Simulation summary

| compound | case | theory | remark | a_iso(¹⁴N) [MHz] | dipolar hyperfine coupling T of ¹⁴N (A∥ = A_iso + 2T) [MHz] | ¹⁴N quadrupole coupling constant e²qQ/h [MHz] | net unpaired spin inside the atomic Voronoi polyhedron [electrons] |
|---|---|---|---|---|---|---|---|
| alpha-GaN | V(Ga)-Sc(Ga), charge -2, spin 1/2, about C1 symmetry, nucleus: N with 4 Ga at 1.95 to 1.96 Å, 2.97 Å from the atom with the most spin, the higher in isotropic coupling's size of 2 such | PBEsol on HSE06 geometries | - | 3.66 | 2.15 | 0.07 | 0.040 |
| hexagonal BN | Al(B) defect, at the measured lattice, charge -1, spin 1/2, about Cs symmetry, nucleus: N with 2 B at 1.41 Å and 1 Al at 1.78 Å, 3.63 Å from the atom with the most spin, mean of 2 alike | DD-PBE0 on HSE06 geometries | this charge is never the stable one | 3.56 | 0.53 | -1.98 | 0.008 |
| w-AlN | V(Al)-Mg(Al), charge -1, spin 3/2, about Cs symmetry, nucleus: N with 3 Al at 1.86 to 1.89 Å, 3.49 Å from the atom with the most spin, mean of 2 alike | PBEsol on HSE06 geometries | - | 7.07 | 9.64 | 4.15 | 0.647 |